DFT results

Compound	Symmetry	System	Theory	Remark	Result	experiment
SrRuP (100) surface	P4/nmm, #129	10.0 Å thick layer	DFT (PBEsol)	-	E_surf 1.28 J m-2	-
Y₂NiF₈ (110) surface	C2/m, #12	11.0 Å thick layer	r²SCAN+rVV10	-	valence band maximum below the vacuum level 5.41 eV	-
ilmenite-type ZnSnO₃	R3̄, #148	substitutional cobalt impurity at the zinc site, 1-in-8 replacement	r²SCAN+rVV10	-	substitution energy 1.07 eV	-
TiRuAl2	F-43m	Sc substituting for Ti, 1 in 16	hybrid DFT (HSE06)	doubtful: it includes the strain energy of another functional's geometry	substitution energy 0.65 eV	-
IrRh₃	Pm3̄m, #221	substitutional gold impurity at the rhodium site, 1-in-24 replacement	DFT (r2SCAN)	-	a-axis lattice constant 3.821 Å; mean dopant-site bond length (CN = 12) 2.745 Å; atomic volume change ΔΩ/Ω0 0.793 %	-
zinc-blende InP	F-43m	(110) surface, 6.2 Å film	mBEEF	doubtful: it includes the strain energy of another functional's geometry	E_surf 0.71 J m-2	surface energy = 0.86 J/m² (single crystal, (110) face, indentation bend fracture)
Sr2LaCoMnO7	I4mm	neutral Sr vacancy (9-fold site), 48-atom cell	DFT (r2SCAN)	doubtful: the cell isn't fully relaxed	electronic density of states near the Fermi level (within about 0.4 eV) 0.130 states/eV per atom; DOS spin polarization near EF -29.39 %; net spin magnetisation per cell 22 μB; largest atomic spin magnetic moment 2.790 μB	-
alpha-CuAlBr₄ (101) surface	-	15.0 Å thick layer	HSE12	-	electron affinity (EA) 2.69 eV	-